Simulation summary

Formula; System; Method; Remark; Quadrupole coupling C_Q of ¹¹⁵In [MHz]; Field-gradient asymmetry η
amorphous InGaZnO4 of low density (5.24 g/cm³); "In atom (bonded to 4 O; to 5 O without the defect; 2.10 Å from the defect) at an O vacancy holding one H (charge +1; as H on metal; the missing O was bonded to 1 In, 1 Ga and 1 Zn; nearest metals In at 2.1 Å, Zn at 2.4 Å, Ga at 3.3 Å, In at 3.5 Å and Zn at 3.7 Å)"; r2SCAN meta-GGA; "such values missed their lab check, which had only other elements; a learned potential made the glass; includes a lasting rearrangement of the glass"; -256; 0.59